Calculated properties

When a Ga atom (bonded to 4 O; 3.14 Å from the defect) at interstitial H (charge -1; as H on metal; nearest metals Ga at 1.5 Å, Zn at 2.1 Å, Ga at 2.7 Å, Zn at 2.9 Å and Ga at 3.1 Å) in amorphous Ga-Zn oxide (Ga:Zn = 1:1) is calculated with r2SCAN (remark: such values missed their lab check; a learned potential made the glass; usually not the lowest form at this charge; includes a lasting rearrangement of the glass), the quadrupole interaction constant C_Q of the ⁷¹Ga nucleus is -11.5 MHz and the η (EFG) is 0.43.
We ran HSE06 on r2SCAN geometries on an O atom (bonded to 4 In; to 5 In without the defect; 2.76 Å from the defect) at an O vacancy holding one H (charge +1; as H on metal; the missing O was bonded to 4 In; nearest metals In at 2.0 Å, In at 2.2 Å, In at 2.3 Å, In at 2.6 Å and In at 3.6 Å) in amorphous In-Ga oxide (In:Ga = 2:1) (remark: such values missed their lab check; a learned potential made the glass) and found that its ¹⁷O quadrupolar coupling constant C_Q is -2.31 MHz.
We ran r2SCAN+rVV10 on the reaction O-Zr(OtBu)3* + H2O → O-Zr(OH)(OtBu)2* + tBuOH (co-reactant's ligand exchange; following O-H* + Zr(OtBu)4 → O-Zr(OtBu)3* + tBuOH; the grafted Zr is bonded to two O of the surface) on hydroxylated monoclinic ZrO2(-111), with 4.5 bridging OH per nm² (1.33 nm² cell) (remark: so low a frequency is only rough) and found that its lower bound on the magnitude of the TS imaginary frequency is 131 cm-1.
We ran r2SCAN on an O atom (bonded to 1 In and 2 Ga; 3.58 Å from the defect) at an O vacancy holding two H (charge 0; as two H on metals; the missing O was bonded to 1 In and 2 Ga; nearest metals Ga at 1.6 Å, Ga at 2.1 Å, In at 2.4 Å, Ga at 3.2 Å and Ga at 3.6 Å) in In-Ga-O in the amorphous phase (In:Ga at. ratio 1:5) (remark: not checked against measurements; a learned potential made the glass; with the core hole its sign may differ) and found that its initial-state contribution to the O 1s binding energy shift from the average over O atoms in the defect-free film is -0.47 eV and its O 1s binding energy shift in the initial-state approximation, relative to the same atom without the defect is -0.01 eV.
When the reaction Hf(N(CH3)2)3* → Hf(N(CH3)2)2* + N(CH3)2* on Si-terminated HfSi(210) (axes b < c < a) is calculated with harmonic transition-state theory on RPBE//rev-vdW-DF2 (remark: the saddle has no imaginary mode on a rigid slab), the log10 of the forward rate constant in s⁻¹ at 200 °C is 2.3, the log10 of the forward rate constant in s⁻¹ at 300 °C is 4.4, the log10 of the forward rate constant in s⁻¹ at 400 °C is 5.8 and the log10 of the backward rate constant in site⁻¹ s⁻¹ at 300 °C and unit coverages is 9.7.
When a Si_C-Mg_Si pair in 4H-silicon carbide (#186) (on the quasi-cubic site of C and the quasi-cubic site of Si, net spin 1 μB at charge -1 and 0 μB at charge -2) is calculated with HISS (remark: the pair isn't bound at some charges; such values missed their lab check), the relaxation energy in charge state -1, from the equilibrium geometry of charge state -2 is 0.37 eV, the Huang–Rhys S of the final charge state -1 after a vertical transition at the geometry of charge state -2 is 5.5, the ħΩ (charge -1, -1/-2 configuration coordinate) is 58 meV, the relaxation energy in charge state -2, from the equilibrium geometry of charge state -1 is 0.37 eV, the Huang–Rhys S of the final charge state -2 after a vertical transition at the geometry of charge state -1 is 5.4 and the ħΩ (charge -2, -1/-2 configuration coordinate) is 60 meV.
When the reaction MoCp(CO)2(NO)* → Mo(cyclo[CCHCHCHCH])(CO)2(NO)* + H* on Mo(321) precovered with 10.8 H per nm² (1.67 nm² cell) is calculated with harmonic transition-state theory on rev-vdW-DF2 (remark: this method missed its lab check on clean surfaces' barriers; may be too fast, as any rise to the separated fragments isn't counted), the log₁₀ of the reaction probability per gas-surface collision at 300 °C, without blocking by the layer is 0.0.
We ran r2SCAN on HSE06 geometries on a Zn_Al-Be_Al pair in wurtzite aluminum nitride (#186) (charge -1, spin 1/2, about Cs symmetry, nucleus: N with 1 Be at 1.84 Å and 3 Al at 1.87 Å, 2.78 Å from the atom with the most spin) (remark: in a test radical the isotropic part was over 25% off the all-electron value) and found that its isotropic hyperfine parameter A_iso of ¹⁴N is 12.4 MHz and its axial part b of the ¹⁴N hyperfine interaction (A∥ = a_iso + 2b) is 5.15 MHz.
When Mo2C (Pbcn) (ζ-Fe2N-type structure, axes a < c < b, in tension along [010], other stresses relaxed) is calculated with r2SCAN (remark: past the first instability in r2SCAN), the lateral strain normal to both the tensile axis and [100] at 12.5% elongation is -2.1 %, the lateral strain normal to both the tensile axis and [100] at 15% elongation is -2.6 %, the lateral strain normal to both the tensile axis and [100] at 17.5% elongation is -3.1 % and the lateral strain normal to both the tensile axis and [100] at 20% elongation is -3.8 %.
We ran r2SCAN with semicore states on a Ga atom (bonded to 4 O at 1.81 to 1.88 Å) in non-crystalline In–Ga–Zn oxide with [In]:[Ga]:[Zn] = 2:3:1 (defect-free, quenched sample 6) (remark: such values missed their lab check; a learned potential made the glass) and found that its quadrupole interaction constant C_Q of the ⁷¹Ga nucleus is 11.2 MHz.
We ran ωB97M-V/SMD//B3LYP-D4 on the first transition state in the aqueous cleavage of the Si-N bond of Si(NHSiH3)2(NH2)-NHSiH3 (a cluster model of silicon nitride) by two HF (3 further explicit waters, etchant at 1 mol/L, its parts already together, associative path; at this point: Si-F forms and H transfer) and found that its Si-N WBO (bond to leaving group) is 0.81, its partial charge on the central Si from IAO population analysis is 1.75 e, its leaving N atom charge (IAO) is -1.18 e and its Wiberg bond order of the Si–F bond being formed is 0.16.
When a Mg_Si-B_Si pair in β-silicon nitride (#176) (in its lowest form at each charge) is calculated with DD-r2SCAN (remark: the pair may not be bound; not checked against measurements), the trap level Et − Ev (-3/-2) is 3.29 eV, the pressure coefficient of the (-2/-3) charge transition level with respect to the valence band edge is 5 meV/GPa and the pressure derivative of the (-2/-3) level depth below the conduction-band minimum is 9 meV/GPa.
When Al(CH3CH(CH2)CH3)2(a) + ZrI4(a) → Al(CH3CH(CH2)CH3)2I(a) + ZrI3(a) on Al-terminated D023-ZrAl3 (110) is calculated with harmonic transition-state theory on optB88-vdW//rev-vdW-DF2 (remark: the same calculation in rev-vdW-DF2 missed its lab check on barriers; close to its periodic image, so may depend on the cell's size), the log10 of the forward rate constant in site⁻¹ s⁻¹ at 200 °C and unit coverages is 7.4, the log10 of the forward rate constant in site⁻¹ s⁻¹ at 300 °C and unit coverages is 8.3, the log10 of the forward rate constant in site⁻¹ s⁻¹ at 400 °C and unit coverages is 9.0 and the log10 of the backward rate constant in site⁻¹ s⁻¹ at 300 °C and unit coverages is 11.9.
When layer-ordered Y-substituted AlN (layered hexagonal, no buckling allowed, 16.7 cation% Y in total, all in alternate basal planes) (stress-free, Al40Y8N48 cell) is calculated with r2SCAN+rVV10 (remark: not checked against measurements), the a-axis length is 3.410 Å and the c lattice parameter is 4.363 Å.
We ran finite-field PBEsol on those unreacted O-H bonds that were held in place (1 per cell) around the step O-H* + HfCl4 → O-HfCl3* + HCl on (2×1)-reconstructed Si(100) surface with each dimer capped by one OH and one H and all OH on the same side of the row (1.2 nm² cell) (remark: not checked against measurements; the product may have lower forms; each bond is taken as a local mode) and found that its total IR intensity of their stretching modes after the reaction step (electric field normal to the surface) is 9 km/mol.
We ran RPBE on r2SCAN+rVV10 geometries on (001)-oriented polar orthorhombic HfO2 (space group Pca2_1) between short-circuited (110)-oriented molybdenum electrodes (8 cation planes thick, bcc Mo strained to fit the film, abrupt single-domain model, polarization counted from cubic fluorite, with 1/2 O added for each outermost cation at its top interface, polarized away from the top interface) (remark: not checked against measurements) and found that its out-of-plane electric field E_film (negative if opposed to the polarization P) is 3.4 MV/cm.